Simulation summary

LC-ωPBE-D3(BJ)/SMD//B3LYP-D4 run on HF2⁻-induced splitting of GeH2(SiH3)-SiH3 (SiGe model cluster) at its Ge–Si bond under aqueous conditions, 1 further explicit water, etchant at 1 mol/L, direct path with no adduct (remark: this method missed its lab check; with so few waters the separated reactants lie too high, so the etchant seems too reactive) finished: free energy of the pre-reaction complex with respect to the isolated reactants at 25 °C = 34.5 kJ/mol, Gibbs energy of the transition state relative to the separated reactants (Si-F forms, Ge-F forms, Ge-Si breaks and H transfer, 25 °C) = 169.6 kJ/mol, ΔG(separated reactants → product complex) at 25 °C = 34.7 kJ/mol